Calculated properties

According to r²SCAN+rVV10, a neutral vacancy on the tellurium sublattice (V_Te) in NaSnSbTe3 (#12) has a change in net magnetic moment per vacancy of 0.00 μB.
At the r2SCAN meta-GGA level, a neutral vacancy on the iridium sublattice (V_Ir) in NbIr2 (#141) shows a change in net magnetic moment per vacancy of 0.00 μB.
According to r2SCAN meta-GGA, a neutral vacancy on the oxygen sublattice (V_O) in Pb2Cu(BO3)2 (#14) has a change in net magnetic moment per vacancy of -2 μB.
According to r²SCAN+rVV10, a neutral vacancy on the selenium sublattice (V_Se) in BaSm2Se4 (#62) (remark: 4f moments left out) has a change in net magnetic moment per vacancy of 0.95 μB.
At the r2SCAN meta-GGA level, a neutral S vacancy in MgZn4S5 (P3m1) shows a change in net magnetic moment per vacancy of 0.00 μB.
At the r2SCAN meta-GGA level, a neutral S vacancy in Zn2GeS4 (I-42m) shows a change in net magnetic moment per vacancy of 0.00 μB.
According to GGA-PBEsol, a neutral vacancy on the oxygen sublattice (V_O) in perovskite SrIrO3 has a change in net magnetic moment per vacancy of 0.00 μB.
According to r2SCAN meta-GGA, a neutral vacancy on the magnesium sublattice (V_Mg) in Mg3TeSe2 (#9) has a change in net magnetic moment per vacancy of 0.00 μB.
According to r2SCAN meta-GGA, a neutral vacancy on the sulfur sublattice (V_S) in Rb3GeS3 (#12) has a change in net magnetic moment per vacancy of 0.00 μB.
According to r2SCAN meta-GGA, a neutral vacancy on the nitrogen sublattice (V_N) in Ba4ZrN4 (#2) has a change in net magnetic moment per vacancy of 1 μB.
At the r2SCAN meta-GGA level, a neutral vacancy on the nickel sublattice (V_Ni) in Y3Ni6Pb5 (#71) shows a change in net magnetic moment per vacancy of 0.65 μB.
At the r²SCAN+U level, a neutral vacancy on the manganese sublattice (V_Mn) in Ba2Mg2MnF10 (#12) shows a change in net magnetic moment per vacancy of -7 μB.
At the r²SCAN+U level, a neutral vacancy on the oxygen sublattice (V_O) in Li2CuO2 (#71) shows a change in net magnetic moment per vacancy of 2 μB.
According to r2SCAN meta-GGA, a neutral In vacancy in α′-Ag3In (Pm-3m) has a change in net magnetic moment per vacancy of 0.00 μB.
At the r2SCAN meta-GGA level, a neutral vacancy on the iron sublattice (V_Fe) in BaFeF4 (#36) shows a change in net magnetic moment per vacancy of 4.53 μB.
At the r2SCAN meta-GGA level, a neutral vacancy on the calcium sublattice (V_Ca) in ordered Sr0.8Ca0.2O (#87) shows a change in net magnetic moment per vacancy of 1.78 μB.